Calculated properties

Ni diffusion along the Σ5 (001) twist grain boundary in fcc Cu by RPBE (remark: the same calculation in r2SCAN missed its lab check; may depend on the cell's width) => relative stability of the Ni interstitial/interstitialcy (energy above the lowest-energy Ni state there) 0.59 eV